Calculated properties

MP2 (Psi4, basis: jun-cc-pV(Q+d)Z) predicts that the insertion of SiHCl into H3Si-SiH2Cl has an insertion barrier ΔE‡ of -1.17 kJ mol⁻¹.